According to r2SCAN+rVV10//rev-vdW-DF2, the surface step Ru(p-cymene)(1,3-chd)* → Ru(cyclo[C(CH(CH3)2)CHCHC(CH2)CHCH])(1,3-chd)* + H* on CO-precovered Ru(0001) (5.7 CO nm⁻²) (1.59 nm² cell, chd: 1,3-cyclohexadiene, cymene: p-cymene) (remark: the same calculation in rev-vdW-DF2 missed its lab check on clean surfaces' barriers) has an E_TS − E_IS, with the adsorbed reactant as initial state of 0.62 eV and a transition-state energy relative to that on the clean surface, both referenced to the gas phase of 0.03 eV. According to detailed balance with unit sticking on optB88-vdW//rev-vdW-DF2, Al(CH3CH(CH2)CH3)2(acac) adsorbed on Al-terminated NiAl(100) (acac: acetylacetonate) (remark: the same calculation in rev-vdW-DF2 missed its lab check on binding energies) has a desorption rate constant at 200 °C, log10(k/s⁻¹) of -17.5, a desorption rate constant at 300 °C, log10(k/s⁻¹) of -10.7 and a desorption rate constant at 400 °C, log10(k/s⁻¹) of -6.0. According to r2SCAN molecular dynamics, the recoil ejection of HfCl2 from the surface of non-crystalline HfO2 bearing 6.7 OH nm⁻², then with Cl in place of OH at 3.3 nm⁻² (kick along the outward normal to the group HfCl2 as a whole with ligands that it shared with its neighbours, which has 5 Hf-O and 2 Cl-Hf bonds to the surface and whose Hf lies 3.39 Å below the highest atom, 1.19 nm² cell at 0 K, one trajectory after a recoil of 19.18 eV) (remark: may be off, as the trajectory didn't conserve energy well; a learned potential made the glass) has a ΔE_pot(t = 14.8 fs) of 2.75 eV, a ΔE_pot(t = 29.8 fs) of 5.77 eV, a ΔE_pot(t = 46.3 fs) of 7.80 eV, a ΔE_pot(t = 67.3 fs) of 9.27 eV, a ΔE_pot(t = 88.3 fs) of 9.86 eV and a ΔE_pot(t = 112.3 fs) of 10.50 eV. At the r2SCAN+rVV10 level, the ligand transfer O* + NbCl5 → O-NbCl4* + Cl*, which hands Cl to a top Y atom (originally bonded to 5 O) on clean bixbyite Y2O3(111) (1.94 nm² cell) (remark: the ligand ends on another atom) shows a Cl-Y distance of the target bond in the product of 4.46 Å and a length of the newly formed Nb-O bond in the product of 1.77 Å.